Calculated properties

transition-state theory on rev-vdW-DF2//r2SCAN+rVV10 run on TiN (100), bare, reaction [C4H10Si]H* + MoCl5 → [C4H10Si]MoCl4* + HCl at a full inhibitor layer of butylsilane (bound by SiH3(nBu) → SiC4H11* + ½ H2; 5.6 per nm²), less one molecule per cell,, 1.78 nm² cell, gas at 10 Pa (remark: not checked against measurements; a lower path may exist; from a constrained structure, not a true saddle; other bonds change too; the true top may be higher; with estimated vibrations) finished: log10 of the reaction probability at 400 °C = -23.0